First-principles data

r²SCAN+rVV10 gives InSb2Te4 (R-3m) a net moment of 0.00 μB per atom.